Computed values

We ran HSE06 on LiTiSe2 in R-3m (on the lattice of LiCrSe2) and found that its theoretical Eg is 0.00 eV. When Rh3Zn in Imm2 (+1.5% biaxial strain in the (100) plane) is calculated with v2-sregTM, the theoretical Eg is 0.00 eV. We ran HSE06 on ScInS2 in R3m and found that its theoretical Eg is 0.87 eV. We ran PBEsol on TaNb2N3 in Immm (at 1.5 GPa) and found that its theoretical Eg is 0.00 eV. We ran vdW-DF-C09 on WCo2Ni in P4/mmm and found that its theoretical Eg is 0.00 eV. We ran HSE06+D3 on POI3 in Pmn21 (+1.5% uniaxial strain along [001], other dimensions held) (remark: doubtful: the differences between the cells may be largely numerical noise or rounding) and found that its theoretical Eg is 3.20 eV. We ran PBE0 on ilmenite-type LiNbO3 in R-3 (+5.4% shear strain between [1-100] and [0001]) and found that its theoretical Eg is 6.34 eV. In the lab, unstrained LiNbO3 (R3c) shows a band gap of 4.0 eV (approximate value). When Ni2Au2In5Bi in P3m1 is calculated with PBEsol+DMFT, the theoretical Eg is 0.00 eV.